Within PET-MAD-S 1.6 (machine-learned potential), VZnCd2Ga3 (C2/m, no. 12) (remark: doubtful: the cell and its end members may not have kept one structure) is found to have a mixing energy relative to VZn3Ga3 and VCd3Ga3 in the R-3m structure of 15.10 meV atom⁻¹.